First-principles data

MoPd4Au (Pmmm) by r2SCAN → formation energy -0.09 eV atom⁻¹
La2CuTi3O10 (I-4m2) by r2SCAN+U → formation energy -3.18 eV atom⁻¹
Zr3Mo4 (I4/mmm) by r2SCAN → formation energy -0.02 eV atom⁻¹
ordered HgI0.5Br0.5 (I4mm) by r2SCAN+rVV10 → formation energy -0.39 eV atom⁻¹
AcPtSn2 (Cmcm) by r2SCAN → formation energy -0.94 eV atom⁻¹
Ti2Mn2RuIrSi2 (P-4m2) by r2SCAN → formation energy -0.68 eV atom⁻¹
Ti2Sn (P63/mmc) by r2SCAN → formation energy -0.37 eV atom⁻¹
FePd8Al2 (C2/m) by r2SCAN → formation energy -0.49 eV atom⁻¹